Calculated properties

formula & functional & remark & shortest distance to an H atom at the transition state of the lowest-barrier hop [Å] & h_TS of the easiest hop (zero at the clean surface's outermost atom) [Å] & Bader charge at the transition state of the lowest-barrier hop [e] & magnitude of the adatom's Hirshfeld spin moment at the transition state of the lowest-barrier hop [μB] \\
\hline
isolated Au adatom on H-terminated Ge(100)-(2×1) (one H per dimer atom) & r²SCAN+rVV10 & it has partly or wholly broken a bond of the surface & 1.60 & 0.00 & -0.14 & 0.08 \\
lone Y adatom on the H-terminated diamond(111) surface, one H per top-layer C atom & r²SCAN+rVV10 & - & 3.00 & 2.74 & 0.12 & 0.90 \\
single Mg atom adsorbed on Ru(0001) with a monolayer of H in the fcc hollow sites & r²SCAN+rVV10 & - & 1.86 & 1.19 & 1.22 & 0.25 \\